{"formula": "Ni2GeSi", "sg": "Pmc21", "xc": "PET-OMat-S (machine-learned potential)", "G_VRH [GPa]": 56.16, "Hill-averaged Young's modulus [GPa]": 149.5, "ν (Hill average)": 0.331, "vL (polycrystal) [km s⁻¹]": 5.627, "shear sound speed (polycrystalline) [km s⁻¹]": 2.827, "ΘD (elastic) [K]": 402.6}
{"formula": "Mo1 S5 Se1 W2", "sg": "Cm, no. 8", "case": "ultrathin sheet, 2 monolayers", "xc": "PBE+D3(BJ)", "cleaving energy [J m⁻²]": 0.57}
{"formula": "Cu1 Ru1 Ti1 W1(1 1 0) slab", "sg": "P4mm, no. 99", "case": "d_slab = 4.4 Å", "xc": "AM05", "calculated bandgap [eV]": 0.00}
{"formula": "CoPtSi4", "sg": "R-3m", "case": "(11-20) surface, 7.8 Å film", "xc": "DFT (PBEsol)", "electronic density of states near the Fermi level (within about 0.2 eV) [states/eV per atom]": 0.423}
{"formula": "Al1 Ga1 In1 N3(1 0 0) slab", "sg": "P2_1, no. 4", "case": "d_slab = 4.9 Å", "xc": "HSE06@PBE", "E_vac − E_CBM [eV]": 4.00}
{"formula": "Ca1 Pb1 Te2", "sg": "P4/mmm, no. 123", "case": "neutral vacant tellurium site (Va_Te) (next to 4 Ca and 2 Pb), 32-atom cell, chemical potentials of the pure elements", "xc": "MACE-MPA-0 (machine-learned potential)", "ΔEf [eV]": 2.70}
{"formula": "Ga1 O4 Ta1", "sg": "Cmc2_1, no. 36", "xc": "revPBE", "formation energy [eV/atom]": -2.23}
{"formula": "Ir1 Te2(10-10) slab", "sg": "P-3m1, no. 164", "case": "d_slab = 10.2 Å", "xc": "DFT (PBE)", "electronic density of states near the Fermi level (within about 0.2 eV) [states/eV per atom]": 0.530}